First-principles data

According to r²SCAN, W5Mo2C7 (Cm) (+1.2% uniaxial strain along [001]) has a longest distance from C to its first shell of neighbours of 2.230 Å and a mean transverse strain of -0.252 %.

At the GGA-PBE level, GeSi3C4 (Cm) (+2% biaxial strain in the (001) plane) shows a longest distance from C to its first shell of neighbours of 1.957 Å and a strain normal to the (001) plane of -0.730 %.

According to GGA-PBE, TiTa4NbC6 (Cm) (-1.5% uniaxial strain along [010]) has a longest distance from C to its first shell of neighbours of 2.275 Å and a mean transverse strain of 0.357 %.

According to GGA-PBE, Nb3CN2 (Pmmn) has a longest distance from C to its first shell of neighbours of 2.215 Å.

At the GGA-PBEsol level, Ti8CN3 (C222) shows a longest distance from C to its first shell of neighbours of 2.079 Å.

At the GGA-PBEsol level, Hf2Ti3SiCN3 (Imm2) (pressure: 4.5 GPa) shows a longest distance from C to its first shell of neighbours of 2.245 Å and a change in volume of -2.959 %.

According to GGA-PBEsol, CPb3 (Pm) (-1.2% [100] uniaxial strain) has a longest distance from C to its first shell of neighbours of 2.289 Å and a mean transverse strain of 0.389 %.

According to r²SCAN, Ti2NbCN2 (Amm2) (under biaxial strain of +1% in the (100) plane) has a longest distance from C to its first shell of neighbours of 2.197 Å and a strain normal to the (100) plane of -0.362 %.

At the GGA-PBE level, Si2CGe (Pmn21) shows a longest distance from C to its first shell of neighbours of 2.011 Å.

At the r²SCAN level, Hf4ZrCN4 (Imm2) (under biaxial strain of -2.4% in the (001) plane) shows a longest distance from C to its first shell of neighbours of 2.286 Å and a strain normal to the (001) plane of 1.641 %.

According to GGA-PBEsol, Sc3RuC4 (Immm) (under biaxial strain of -2% in the (001) plane) has a longest distance from C to its first shell of neighbours of 1.418 Å and a strain normal to the (001) plane of 1.192 %.

According to GGA-PBE, ZrTa2WC4 (Cmmm) has a longest distance from C to its first shell of neighbours of 2.296 Å.

According to GGA-PBEsol, SnSi2CGe2 (Imm2) has a longest distance from C to its first shell of neighbours of 2.262 Å.

According to GGA-PBEsol, Mn5C2 (C2/c) (under biaxial strain of +3% in the (001) plane) has a longest distance from C to its first shell of neighbours of 2.233 Å and a strain normal to the (001) plane of -2.110 %.

At the GGA-PBE level, ZnSnCSe (I212121) (+0.75% uniaxial strain along [010]) shows a longest distance from C to its first shell of neighbours of 2.185 Å and a mean transverse strain of -0.276 %.

At the GGA-PBEsol level, HfTi3C2N2 (Pmm2) (+1.5% [010] uniaxial strain) shows a longest distance from C to its first shell of neighbours of 2.202 Å and a mean transverse strain of -0.259 %.

At the r²SCAN level, Ta5NbC6 (C2/m) (+0.8% [100] uniaxial strain) shows a longest distance from C to its first shell of neighbours of 2.260 Å and a mean transverse strain of -0.201 %.

At the r²SCAN level, TaNb2W3C5 (Cm) (+1% biaxial strain in the (010) plane) shows a longest distance from C to its first shell of neighbours of 2.295 Å and a strain normal to the (010) plane of -0.681 %.

According to GGA-PBEsol, Nb4CN3 (Imm2) (+3.6% uniaxial strain along [010]) has a longest distance from C to its first shell of neighbours of 2.244 Å and a mean transverse strain of -0.578 %.

According to GGA-PBE, Al8C3Si3 (Cm) (under biaxial strain of -1% in the (001) plane) has a longest distance from C to its first shell of neighbours of 2.177 Å and a strain normal to the (001) plane of 0.653 %.

At the GGA-PBEsol level, diiron carbide (Pnnm) (under biaxial strain of +3% in the (100) plane) shows a longest distance from C to its first shell of neighbours of 1.938 Å and a strain normal to the (100) plane of -3.098 %.

At the GGA-PBE level, GeSi8C3 (Cm) (+1% [001] uniaxial strain) shows a longest distance from C to its first shell of neighbours of 2.008 Å.

According to GGA-PBE, Ta3NbTi2C6 (C2) (pressure: 5 GPa) has a longest distance from C to its first shell of neighbours of 2.241 Å and a change in volume of -1.621 %.

According to r²SCAN, GeSiCSn (Cm) (under biaxial strain of +0.75% in the (001) plane) has a longest distance from C to its first shell of neighbours of 1.867 Å and a strain normal to the (001) plane of -0.464 %.

At the GGA-PBEsol level, HfZrCN (Pm) (+1% uniaxial strain along [010]) shows a longest distance from C to its first shell of neighbours of 2.316 Å and a mean transverse strain of -0.212 %.

According to GGA-PBE, Ta3WC4 (C2/m) (under biaxial strain of +3% in the (001) plane) has a longest distance from C to its first shell of neighbours of 2.294 Å and a strain normal to the (001) plane of -1.779 %.

At the GGA-PBEsol level, SnCO4 (Cc) (under biaxial strain of -2% in the (001) plane) shows a longest distance from C to its first shell of neighbours of 1.419 Å and a strain normal to the (001) plane of 1.292 %.

At the r²SCAN level, Ti4TaW3C4 (Cm) (+3% biaxial strain in the (001) plane) shows a longest distance from C to its first shell of neighbours of 2.184 Å and a strain normal to the (001) plane of -2.799 %.

According to GGA-PBEsol, Si3CGe2 (Imm2) (under biaxial strain of +4.5% in the (001) plane) has a longest distance from C to its first shell of neighbours of 2.108 Å and a strain normal to the (001) plane of -3.941 %.

At the r²SCAN level, SnSi3C2Ge2 (Pm) (pressure: 10 GPa) shows a longest distance from C to its first shell of neighbours of 1.929 Å and a change in volume of -7.548 %.

At the GGA-PBEsol level, Hf3TiC4 (Pmmm) shows a longest distance from C to its first shell of neighbours of 2.308 Å.

At the r²SCAN level, SiC (Pmma) shows a longest distance from C to its first shell of neighbours of 1.569 Å.